Simulation summary

| Compound | Case | Theory | Remark | Result |
|---|---|---|---|---|
| methylated amorphous SiO2 (a model of SiOCH), with 2.8 Si-CH3 and 1.4 OH per nm², carrying the product of O-H* + Ru(C6H6)(chd) → O-Ru(C6H6)(chd·H)* | reaction Ru(C6H6)(chd·H)* + H2 → RuH(C6H6)(chd·H)* + H* (with that H on an atom that held the fragment), 1.45 nm² cell | optB88-vdW//r2SCAN+rVV10 | not checked against measurements; a product has no bond to the surface, and might desorb; one patch of a glass that a learned potential made; other bonds change too; the slab may have a lower form | reaction energy (from the separated reactants to the adsorbed products) -0.31 eV |
| non-crystalline Si3N4 with 4.3 surface NH2 and 4.3 surface NH per square nanometer | reaction N-H* + IiPr → N* and (IiPr·H)* (IiPr = 1,3-diisopropylimidazol-2-ylidene), 2.33 nm² cell | rev-vdW-DF2//r2SCAN+rVV10 | not checked against measurements; its edge-sharing tetrahedra may be unusually reactive; one patch of a glass that a learned potential made; the slab has a lower form | reaction energy (from the separated reactants to the adsorbed products) -0.75 eV |
| the reaction RuO(acac)* → Ru(acac)* + O* on Ru(10-15) | acac: acetylacetonate | optB88-vdW//rev-vdW-DF2 | this method puts whole depositions too far uphill | reaction energy (each species adsorbed separately) -0.29 eV |
| RhCl(PF3)2* → RhCl(PF3)* + PF3* on Rh(111) | - | r2SCAN+rVV10//rev-vdW-DF2 | this method puts whole depositions too far uphill; the slab's lower magnetic state isn't used | reaction energy (each species adsorbed separately) -0.51 eV |